Computed values

compound & symmetry & measured & functional & remark & theoretical density [g/cm3] \\
\hline
barium calcium oxide Ba3CaO4 & Amm2 & - & r2SCAN & - & 5.34 \\
bismuth sulfide Bi2S3 & C2/m & Bi2S3 (bismuthinite, Pnma): density 6.78 g/cm³ & r2SCAN+rVV10 & elastically unstable & 6.33 \\
Ca-Mg-Ir compound Ca4MgIr & C2/c & - & r2SCAN & elastically unstable & 3.33 \\
CsPbF5 & Imma & - & r2SCAN & - & 4.73 \\
copper cobalt fluoride CuCoF4 & Cmmm & - & r2SCAN+U & - & 4.83 \\
Ni-Pt-Ga compound NiPt9Ga2 & P4/mmm & - & r2SCAN & - & 18.3 \\
Ca5Sb3O & I4/mcm & - & r2SCAN+rVV10 & elastically unstable & 4.01 \\
lanthanum bismuth oxide LaBi5O9 & Cm & - & r2SCAN & - & 8.62 \\
NpBe13 & Fm-3c & density 4.347 g/cm³ (X-ray density) & r2SCAN & - & 4.38 \\
Ba-Zn-In compound Ba8Zn2In3 & P2/m & - & r2SCAN & - & 4.86 \\
strontium yttrium bismuth oxide Sr2YBiO6 & Pn-3 & - & r2SCAN & - & 6.29 \\
europium manganese oxide EuMn2O5 & Pbam & density 6.32 g/cm³ (X-ray) & r2SCAN+U & - & 6.25 \\
Sc12Ni6Sn & Im-3 & - & r2SCAN & - & 4.57 \\
Sb4O6I & C2/m & - & r2SCAN+rVV10 & elastically unstable & 5.84 \\
Ag5SF4 & I4/m & - & r2SCAN & - & 7.08 \\
copper cadmium oxide Cu2CdO4 & I41/amd & - & r2SCAN & elastically unstable & 5.88 \\
SnTa(PO4)3 & R3c & - & r2SCAN & - & 3.98 \\
La2Cu2O2TeSe & P4mm & - & r2SCAN & - & 6.92 \\
strontium silver telluride SrAg2Te2 & P-3m1 & - & r2SCAN+rVV10 & elastically unstable & 6.43 \\
PuBr3·6H2O & P2/c & density 3.47 g/cm³ (298 K, X-ray) & r2SCAN+rVV10 & - & 3.62 \\
strontium silver tantalum oxide SrAg2Ta2O7 & Immm & - & r2SCAN & - & 7.75 \\
ZrAs2Te & Pm & - & r2SCAN+rVV10 & elastically unstable & 6.05 \\
scandium niobium oxide ScNbO4 & I41/a & - & r2SCAN & elastically unstable & 5.11 \\
Sr-Au-Zn compound Sr3AuZn & Pmmn & - & r2SCAN & - & 4.81 \\
Bi2CdGeO6 & Pbcn & - & r2SCAN & - & 7.74 \\
Ti-V-Cr compound TiV6Cr2 & C2/m & - & r2SCAN & - & 6.34 \\
ZnP4O11 & P21/c & - & r2SCAN & - & 2.92 \\
Sc-Ir-Pt-Sn compound Sc2IrPt3Sn4 & P-4m2 & - & r2SCAN & - & 10.8 \\
NASICON-type AgZr2(PO4)3 & - & - & r2SCAN & - & 3.68 \\
magnesium telluride MgTe & P42/mnm & MgTe (wurtzite, P63mc): density 3.86 g/cm³ (calculated (X-ray) density) & r2SCAN+rVV10 & - & 3.63 \\
Ca-Pt compound Ca5Pt3 & I4/mcm & - & r2SCAN & elastically unstable & 6.74 \\
Sc-Ti-Ir compound Sc2TiIr3 & Cmmm & - & r2SCAN & elastically unstable & 12.3 \\